Computed values

Within LAK on r²SCAN geometries, 4H-SiC (P63mc) with P on 2.78% of the Si sites (1.3×10²¹ cm⁻³) (periodic array of neutral dopants, site beside 4 C (quasi-cubic), at the undoped r2SCAN lattice, site symmetry 3m, no spin-orbit coupling) (remark: the same calculation in HSE06 missed its lab check; another form is close in energy, and other methods may prefer it; the Fermi level is uncertain) is found to have a Fermi level above the valence band edge of 3.324 eV. The reaction SiH4(g) → SiH3* + H* (dissociative adsorption) at two neighbouring rebonded atoms at a step's foot (bare Si and bare Si) on adsorbate-free Si(001)-2×1 with SB steps in the rebonded configuration (surface supercell of 4.73 nm²) was studied in r²SCAN+rVV10 (remark: a structure isn't fully relaxed; the steps were kept buckled, though a level form with spins is lower in some methods), where its length of the new Si-Si bond in the product equals 2.34 Å and its length of the new H-Si bond in the product equals 1.49 Å.